Mg3GeN (space group No. 221)
functional: r2SCAN meta-GGA
unscreened free-carrier plasma energy ħω_p: 4.20 eV
lowest plasmon energy: 14.98 eV
localised surface plasmon Q factor (−ε1/ε2) for 633 nm light: 0.31
solar absorptance of an opaque sample: 49 %
T_vis of a 10 nm film: 77 %
average interband dielectric loss factor ε″ over the 800–2500 nm band: 20

PrSbTe (space group No. 129)
functional: r2SCAN+rVV10
unscreened free-carrier plasma energy ħω_p: 4.20 eV
minimum unscreened plasma energy over polarizations: 1.07 eV
lowest plasmon energy: 15.53 eV
solar absorptance of an opaque sample: 52 %
T_vis of a 10 nm film: 54 %
hyperbolic window width: 0.42 eV

Y2Pt2Au (space group No. 127)
functional: r2SCAN meta-GGA
unscreened free-carrier plasma energy ħω_p: 4.14 eV
minimum unscreened plasma energy over polarizations: 4.02 eV
lowest plasmon energy: 11.31 eV
localised surface plasmon Q factor (−ε1/ε2) for 633 nm light: 0.17
solar absorptance of an opaque sample: 41 %
T_vis of a 10 nm film: 34 %

BaSr3Zn8 (space group No. 156)
functional: r2SCAN meta-GGA
unscreened free-carrier plasma energy ħω_p: 3.59 eV
minimum unscreened plasma energy over polarizations: 3.08 eV
lowest plasmon energy: 10.59 eV
localised surface plasmon Q factor (−ε1/ε2) for 633 nm light: 0.20
solar absorptance of an opaque sample: 35 %
T_vis of a 10 nm film: 24 %

Ca3Pt2Sb3 (space group No. 63)
functional: r2SCAN meta-GGA
unscreened free-carrier plasma energy ħω_p: 2.83 eV
minimum unscreened plasma energy over polarizations: 2.41 eV
lowest plasmon energy: 13.49 eV
solar absorptance of an opaque sample: 56 %
T_vis of a 10 nm film: 31 %
hyperbolic window width: 0.00 eV

La2Pd4PtGe3 (space group No. 115)
functional: r2SCAN meta-GGA
unscreened free-carrier plasma energy ħω_p: 4.58 eV
minimum unscreened plasma energy over polarizations: 2.84 eV
lowest plasmon energy: 13.03 eV
localised surface plasmon Q factor (−ε1/ε2) for 633 nm light: 0.22
solar absorptance of an opaque sample: 40 %
T_vis of a 10 nm film: 33 %

Ca2Cu3In (space group No. 69)
functional: r2SCAN meta-GGA
unscreened free-carrier plasma energy ħω_p: 5.39 eV
minimum unscreened plasma energy over polarizations: 4.77 eV
lowest plasmon energy: 11.09 eV
localised surface plasmon Q factor (−ε1/ε2) for 633 nm light: 1.5
solar absorptance of an opaque sample: 28 %
T_vis of a 10 nm film: 45 %

SrAu2Si (space group No. 63)
functional: r2SCAN meta-GGA
unscreened free-carrier plasma energy ħω_p: 3.68 eV
minimum unscreened plasma energy over polarizations: 2.89 eV
lowest plasmon energy: 12.35 eV
localised surface plasmon Q factor (−ε1/ε2) for 633 nm light: 0.00
solar absorptance of an opaque sample: 48 %
T_vis of a 10 nm film: 36 %

Y3Ga4Al4 (space group No. 71)
functional: r2SCAN meta-GGA
unscreened free-carrier plasma energy ħω_p: 3.51 eV
minimum unscreened plasma energy over polarizations: 3.28 eV
lowest plasmon energy: 14.35 eV
solar absorptance of an opaque sample: 38 %
T_vis of a 10 nm film: 16 %
hyperbolic window width: 0.00 eV

CuMn2O6 (space group No. 162)
functional: r2SCAN+U
unscreened free-carrier plasma energy ħω_p: 1.48 eV
lowest plasmon energy: 9.55 eV
solar absorptance of an opaque sample: 68 %
T_vis of a 10 nm film: 52 %
average interband dielectric loss factor ε″ over the 800–2500 nm band: 8.9

Ta4AlC2S (space group P-6m2)
functional: r2SCAN meta-GGA
unscreened free-carrier plasma energy ħω_p: 4.79 eV
minimum unscreened plasma energy over polarizations: 1.99 eV
lowest plasmon energy: 22.50 eV
localised surface plasmon Q factor (−ε1/ε2) for 633 nm light: 0.15
solar absorptance of an opaque sample: 40 %
T_vis of a 10 nm film: 30 %

ZnGaSn2 (space group R3m)
functional: r2SCAN meta-GGA
unscreened free-carrier plasma energy ħω_p: 6.82 eV
minimum unscreened plasma energy over polarizations: 6.49 eV
lowest plasmon energy: 13.05 eV
localised surface plasmon Q factor (−ε1/ε2) for 633 nm light: 1.2
solar absorptance of an opaque sample: 22 %
T_vis of a 10 nm film: 18 %

La2ScS3 (space group No. 164)
functional: r2SCAN meta-GGA
unscreened free-carrier plasma energy ħω_p: 5.12 eV
minimum unscreened plasma energy over polarizations: 4.83 eV
lowest plasmon energy: 2.50 eV
transparency bandwidth above the plasmon resonance: 0.00 eV
localised surface plasmon Q factor (−ε1/ε2) for 633 nm light: 1.4
solar absorptance of an opaque sample: 36 %

Tb5Tl3 (space group No. 140)
functional: r2SCAN meta-GGA
unscreened free-carrier plasma energy ħω_p: 1.41 eV
lowest plasmon energy: 11.70 eV
localised surface plasmon Q factor (−ε1/ε2) for 633 nm light: 0.23
solar absorptance of an opaque sample: 48 %
T_vis of a 10 nm film: 44 %
hyperbolic window width: 0.00 eV

VPd3Pt2 (space group No. 65)
functional: r2SCAN meta-GGA
unscreened free-carrier plasma energy ħω_p: 4.57 eV
minimum unscreened plasma energy over polarizations: 3.61 eV
localised surface plasmon Q factor (−ε1/ε2) for 633 nm light: 0.30
solar absorptance of an opaque sample: 30 %
T_vis of a 10 nm film: 13 %
hyperbolic window width: 0.00 eV

V6SnAs (space group No. 200)
functional: r2SCAN meta-GGA
unscreened free-carrier plasma energy ħω_p: 3.07 eV
lowest plasmon energy: 20.19 eV
localised surface plasmon Q factor (−ε1/ε2) for 633 nm light: 0.11
solar absorptance of an opaque sample: 38 %
T_vis of a 10 nm film: 16 %
average interband dielectric loss factor ε″ over the 800–2500 nm band: 47